Calculated properties

Task: estimate the PET-OMAD-S (machine-learned potential) result for AlBAs2 [P-4m2, tetragonal].
Answer: compression modulus 91 GPa

Q: What does PET-OMat-S (machine-learned potential) give for IrPtAg2 [P4/mmm, tetragonal]?
A: The compression modulus is 163 GPa.

Q: What does optB88-vdW give for hexagonal cadmium(II) telluride?
A: The compression modulus is 39 GPa.
In experiments on CdTe (cubic ZnS type, F-43m), the bulk modulus is 42 GPa (mean cation polyhedral modulus, equals crystal's by symmetry).

Task: estimate the DFT (PBEsol) result for NbMo2B6 [R-3m, rhombohedral].
Answer: compression modulus 308 GPa

Task: estimate the DFT (PBEsol) result for Y3MgTl2 [P-3m1, trigonal].
Answer: compression modulus 60 GPa

Task: estimate the DFT (r2SCAN) result for RuPtAgTi [F-43m].
Answer: compression modulus 205 GPa

Task: estimate the PET-MAD-S 1.6 (machine-learned potential) result for HfSiC2 [P-4m2, tetragonal].
Answer: compression modulus 170 GPa

Q: What does PET-OMAD-S (machine-learned potential) give for LiF [Fm-3m]?
A: The compression modulus is 86 GPa.
As measured, it has a bulk modulus of 69.8 GPa (298 K, adiabatic).

Q: What does PET-MAD-S 1.6 (machine-learned potential) give for rock-salt zirconium(IV) carbide [Fm-3m, cubic]?
A: The compression modulus is 210 GPa.
When ZrC (Fm-3m) is measured, the bulk modulus is 220 GPa (single crystal, 298 K).

Q: What does DFT (r2SCAN) give for Hf2VCN2 [P3m1, trigonal]?
A: The compression modulus is 253 GPa.

Q: What does SevenNet-0 (machine-learned potential) give for HfZrCAs [P4/mmm, tetragonal]?
A: The compression modulus is 146 GPa.

Task: estimate the SevenNet-0 (machine-learned potential) result for TiV2CN2 [P-6m2, hexagonal].
Answer: compression modulus 261 GPa